Calculated properties

According to r2SCAN meta-GGA, a Ge dangling bond (backed by three Ge) near the interface of HfO2 on Ge(001) (0.7 Å into the Ge from interface 2, the lower (001) face of Ge against HfO2, total charge +1, reaction: Ge-H + H on an anion → bare Ge + H2) (remark: one path at one site in one model; the H2 is bound to the site; a doubtful saddle; no saddle lies above both ends; not checked against measurements) has an energy of the transition state relative to the neutral dangling bond alone, H2 in the gas and a hole at the valence edge of Ge of 0.42 eV.